First-principles data

formula	symmetry	system	method	remark	result
regular Si–Si linkage near the (001) Si/SiO2 interface (model #3)	-	1.6 Å into the Si from interface 1	r2SCAN	one site in one model; one charge is only metastable; the same calculation in HSE06 missed its lab check	E(+1/0) − E_V, with E_V of Si -1.22 eV
non-crystalline In2O3	-	O atom (bonded to 4 In; 3.73 Å from the defect) at interstitial H (charge -1; as H on metal; nearest metals In at 1.9 Å, In at 2.0 Å, In at 2.9 Å, In at 3.1 Å and In at 3.1 Å)	LAK on r2SCAN geometries	such values missed their lab check; a learned potential made the glass; usually not the lowest form at this charge	¹⁷O QCC (C_Q) -1.72 MHz
antiparallel bilayer of PtS2 with its upper layer shifted 1/6 of the cell's long diagonal from AbC CbA stacking	-	sites lettered from the bottom, anions in capitals, AbC AcB is at 1/3	r2SCAN+rVV10	not checked against measurements	total energy minus that of the AbC AcB-stacked structure 65.92 meV per unit cell; interlayer distance between facing atomic planes 3.419 angstrom; potential step ΔV (upper minus lower vacuum) 13.6 mV
pristine Mo(110)	-	reaction MoCp2H2 → C10H11Mo* + H* (by C-H scission; MoCp2H2 = bis(cyclopentadienyl)dihydridomolybdenum) at a full inhibitor layer of butanethiol (bound by BuSH → C4H9S* + ½ H2; 5.9 per nm²), less one molecule per cell,, 1.54 nm² cell	rev-vdW-DF2//r2SCAN+rVV10	not checked against measurements; the inhibitors move aside, over an unknown barrier	energy of the adsorbed products relative to the separated reactants 0.60 eV
(10-10) face of AlN whose topmost Al atoms each carry one NH2 and whose topmost N atoms each carry one H	-	band of the scissor of NH2 bonded to Al (one mode per cell) at the reacting site after the step N-H* + Hf(NEtMe)4 → N-Hf(NEtMe)3* + HNEtMe, 0.9 nm² cell	rev-vdW-DF2	the product may have lower forms	ω_harm 1520 1/cm
monoclinic HfO2	P21/c	Au on Hf's site, charge 0, spin 1/2, about C1 symmetry, nucleus: O with 1 Au at 1.98 Å and 2 Hf at 2.09 to 2.13 Å, 2.77 Å from the atom with the most spin	HSE06	this charge is never the stable one	a_iso(¹⁷O) -5.64 MHz; ¹⁷O axial hyperfine parameter b with A∥ = a + 2b -3.35 MHz; nuclear quadrupole coupling constant of ¹⁷O -7.38 MHz; asymmetry parameter η 0.39; N↑ − N↓ in the atom's Voronoi cell 0.017 electrons; net s-electron spin within the atom's projector augmented-wave sphere 0.001 electrons
alpha-aluminum oxide	-	Al-site Si (Si_Al)	HSE06	this method missed its lab check	highest stable charge state 1 e; lowest value of q among the stable charge states -1 e
non-crystalline SiO2 carrying 4.1 OH per nm² of surface	-	Hf atom (in a molecule with no bond to the surface; bonded to 12 C) of intact adsorbed HfCp2Me2, coverage 0.69 per nm²	PBEsol ΔSCF on r2SCAN+rVV10 geometries	not checked against measurements; one small patch, and a learned potential made the glass; the surface is metastable, as it has a lower form; less sure for a transition metal in a compound	core-level Hf 4f7/2 binding-energy shift (relative to Hf bonded to 12 C in gaseous HfCp2Me2) -0.23 eV
Ba2Pd5Ge4	Cmce	r2SCAN structure, axes c < a < b	PBEsol + Boltzmann transport with a constant relaxation time	the same calculation in r2SCAN missed its lab check on Hall coefficients for a constant mean free path; so anisotropic that a polycrystal's value can lie far from the mean	ordinary Hall coefficient R_0 at 295 K in a weak field parallel to a (negative for electron-like carriers) -2.13 ×10⁻¹⁰ m³/C; ordinary Hall coefficient for B ∥ b and ω_cτ ≪ 1 at 295 K (R_H < 0 for electrons) 7.74 ×10⁻¹⁰ m³/C; ordinary Hall resistivity per unit field ρ_H/B at 295 K for weak B along c (negative for electron-like conduction) 8.89 ×10⁻¹⁰ m³/C; ordinary Hall coefficient R_0 in the weak-field limit at 295 K, averaged over directions (negative for electron-like carriers) 4.83 ×10⁻¹⁰ m³/C
gas-phase dissociative electron attachment e⁻ + CoCp(CO)(NH3) → CoCp(CO)⁻ + NH3	-	-	ωB97M-V//ωB97X-D3(BJ)	not checked against measurements; a ground state's spin is unsure; spin-contaminated	0 K thermochemical limit for the reaction -0.29 eV
gas-phase dissociative electron attachment e⁻ + nBuSH → nPr + CH2SH⁻	-	parent molecule: 1-butanethiol	r2SCAN-D4//ωB97X-D3(BJ)	not checked against measurements	0 K thermochemical limit for the reaction 2.69 eV
gaseous BBr2I⁺	-	doublet, cation of: dibromoiodoborane	ωB97X-D3(BJ)	-	shortest center-to-ligand B-Br distance 1.824 angstrom; center-to-ligand d_max(B–Br) 1.884 angstrom; distance between B and I 2.149 angstrom; θ(Br–B–Br) 133 degrees; θ_min(Br–B–I) 99 degrees; largest angle subtended at B by Br and I 129 degrees
addition reaction MoOCl4 + NH3 → Mo(NH2)(OH)Cl4 in the gas phase	-	-	r2SCAN-D4//ωB97X-D3(BJ)	not checked against measurements	activation enthalpy at 298 K relative to the separated reactants on the singlet surface 130.9 kJ/mol
amorphous In-Ga-Zn oxide (In:Ga:Zn = 1:4:1)	-	O atom (bonded to 2 In and 1 Ga; 3.35 Å from the defect) at an O vacancy holding one H (charge -1; as H on metal; the missing O was bonded to 1 In and 2 Ga; nearest metals Ga at 1.5 Å, In at 1.6 Å, Ga at 2.3 Å, Ga at 3.3 Å and Zn at 3.6 Å)	r2SCAN	such values missed their lab check; a learned potential made the glass; metals trap two of the electrons, and in HSE06 such forms are almost never as stable as charge +1	¹⁷O QCC (C_Q) 5.67 MHz; electric field gradient asymmetry parameter 0.60
amorphous In-Ga-Zn oxide (In:Ga:Zn = 4:1:1)	-	O atom (bonded to 4 In; 3.12 Å from the defect) at an O vacancy holding one H (charge -1; as H on metal; the missing O was bonded to 2 In and 1 Ga; nearest metals In at 1.7 Å, In at 1.8 Å, In at 2.1 Å, In at 3.0 Å and In at 3.6 Å)	r2SCAN	not checked against measurements; a learned potential made the glass; it may ionize in a larger cell; metals trap two of the electrons, and in HSE06 such forms are almost never as stable as charge +1; without the cell's charged background, about 0.2 eV higher per unit of positive charge; with the core hole its sign may differ	O 1s BE shift (initial state only) vs. mean O BE of the defect-free film 0.37 eV; initial-state ΔBE(O 1s) vs. the same atom without the defect -0.31 eV
a-In-Zn-O (cation ratio In:Zn = 2:1)	-	O atom (bonded to 3 In and 1 Zn at 1.99 to 2.33 Å), defect-free, quenched sample 1	LAK on r2SCAN geometries	such values missed their lab check; a learned potential made the glass	¹⁷O QCC (C_Q) -3.46 MHz
single Li atom on free-standing graphene with an O-doped divacancy (4 rim C atoms replaced by O)	-	where it lands, in a periodic sheet of 70 atoms	r2SCAN+rVV10	-	work function on the adatom side of the sheet 3.59 eV
AlClF(a) → AlF(a) + Cl(a) on the Al-terminated (100) face of RuAl	-	-	r2SCAN+rVV10//rev-vdW-DF2	the same calculation in rev-vdW-DF2 missed its lab check	activation energy from the adsorbed reactant 0.56 eV
a shorted capacitor of wurtzite GaN (0001) between Ir(111) electrodes	-	8 cation planes thick, fcc Ir strained to fit the film, abrupt single-domain model, at the interface that the polarization points away from	r2SCAN+rVV10	not checked against measurements	interface distance d from the film's terminal cations to the electrode's first atomic layer 2.70 angstrom; buckling of the first electrode layer 0.15 angstrom; area-normalized Bader charge of the adjacent half-electrode 2.28 e/nm²; mean Bader charge q_Bader of the film's outermost N -1.40 e; Δz_max of the film's N beyond its outermost cations 0.63 angstrom
LaPtAl	Pnma	r2SCAN structure, axes b < a < c	HSE06 + Boltzmann transport with a constant mean free path	the same calculation in r2SCAN missed its lab check; the mean Hall coefficient's sign depends on the scattering that is assumed	ordinary Hall coefficient R_0 at 295 K in a weak field parallel to a (negative for electron-like carriers) 0.470 ×10⁻¹⁰ m³/C; ordinary Hall coefficient for B ∥ b and ω_cτ ≪ 1 at 295 K (R_H < 0 for electrons) -13.8 ×10⁻¹⁰ m³/C; ordinary Hall resistivity per unit field ρ_H/B at 295 K for weak B along c (negative for electron-like conduction) 2.50 ×10⁻¹⁰ m³/C; ordinary Hall coefficient R_0 in the weak-field limit at 295 K, averaged over directions (negative for electron-like carriers) -3.61 ×10⁻¹⁰ m³/C
alpha-GaN	-	Tc on Ga's site, in its lowest form at each charge	HSE06	not checked against measurements	formation energy change ΔE_form of the defect in charge state 0 for a -1.5% hydrostatic change in cell volume 71 meV; formation energy change ΔE_form of the defect in charge state 0 for a +1.5% hydrostatic change in cell volume -68 meV; formation enthalpy change of the defect in charge state 0 with -2% equibiaxial strain in the (001) plane 193 meV; formation enthalpy change of the defect in charge state 0 with +2% equibiaxial strain in the (001) plane -190 meV; change in defect formation energy at -1% strain under uniaxial stress along [100] for charge state 0, most favorable orientation 32 meV; change in defect formation energy at +1% strain under uniaxial stress along [100] for charge state 0, most favorable orientation -34 meV
Nb-doped 2H-MoS2 (P63/mmc) with 4.17% of Mo sites substituted (7.7×10²⁰ cm⁻³)	-	bulk layered crystal, periodic array of neutral dopants, at the undoped r2SCAN+rVV10 lattice, no spin-orbit coupling	TASK on r2SCAN+rVV10 geometries	not checked against measurements	distance of the Fermi level below the top of the valence band when as many holes are added to the undoped host's rigid bands 0.400 eV; Fermi-level density of states N(E_F) for the same number of holes in rigid host bands 3.2e+21 per eV per cm³
aqueous cleavage of the Si-O bond of Si(CH3)3-OSi(CH3)2(OSi(CH3)3) by acid hydrolysis with H3O⁺	-	3 further explicit waters, etchant at 1 mol/L, direct path with no adduct	ωB97M-V/C-PCM//B3LYP-D4	this method missed its lab check; probably too high, as the hydronium must stay beside the bond	Gibbs free energy barrier at 25 °C (largest rise from the reactants or any preceding minimum) 86.1 kJ/mol; log10 of the Eyring rate constant per bond (s⁻¹) at 25 °C and 1 M etchant -2.3
Cu(100), with half a layer of Cl in fourfold hollows (c(2×2))	-	reaction SiMe3(NMe2) → C5H14NSi* + H* (by C-H scission, on the surface's metal atoms; SiMe3(NMe2) = (dimethylamino)trimethylsilane), 1.01 nm² cell	r2SCAN+rVV10	this method missed its lab check on barriers	surface reaction barrier starting from the adsorbed state 1.56 eV; transition-state energy relative to the separated reactants 0.98 eV